Simulation summary

Q: What does HSE06@PBE give for a sheet of AlS?
A: The calculated band gap is 2.9 eV.